First-principles data

According to r2SCAN+rVV10 on rev-vdW-DF2 geometries, an ordered monolayer of the thiol C6HF5S (R-SH → RS* + ½ H2, R = pentafluorophenyl) on clean nickel (111) surface (coverage 2.75 molecules nm⁻², 1 per surface cell) (remark: not checked against measurements; uncertain by about 0.2 μB; a lower structure may have been missed) has a change in the ferromagnetic slab's spin moment on coating of -0.6 μB per molecule.
At the rev-vdW-DF2 level, an ordered monolayer of the carboxylic acid C12H22O2 (R-COOH → RCOO* + ½ H2, R = undec-10-enyl) on clean cobalt (0001) surface (coverage 3.81 molecules nm⁻², 1 per surface cell) (remark: not checked against measurements; uncertain by about 0.2 μB) shows a change in the ferromagnetic slab's spin moment on coating of -0.1 μB per molecule.